First-principles data

r2SCAN run on Ta2WFe (Fm-3m) finished: average 400–700 nm optical absorption per particle volume for a small spherical nanoparticle in water = 9.7 μm² per μm³
r2SCAN run on InPt2Hf2Sb (I-42d, no. 122) finished: net magnetization = 0.00 Bohr magnetons per atom
r2SCAN run on Y2Mn3Fe (R-3m) finished: enthalpy of formation = 0.02 eV/atom
r2SCAN run on Mn3SbN (P-4m2) finished: maximum magnetic moment on an individual atom = 3.78 μ_B, volume magnetization μ0M = 0.00 T, absolute DOS spin polarization at EF = 0.00 %, FM stabilisation energy against the most favourable competing order = -338 meV per magnetic atom; vs experiment: Mn3SbN (T1 tetragonal (c/a > 1), P4/mmm): ordered moment = 4.3 μB (for Mn, Mn(I,II) sites, total moment, neutron diffraction)
HSE06 run on ZrAlO2N (P63/mmc, no. 194) finished: volume per atom = 10.7 Å³/atom
r2SCAN+rVV10 run on ZnBaSbP (P4/nmm, no. 129), (102) face finished: ionization potential = 3.61 eV
r2SCAN+rVV10 run on Ag2CoSnS4 (I-4) finished: modulus of rigidity (G) = 16 GPa, Young's modulus E = 44 GPa
PBEsol run on AgIrDy2 (Fm-3m, no. 225) finished: room-temperature resistivity = 15.3 μΩ cm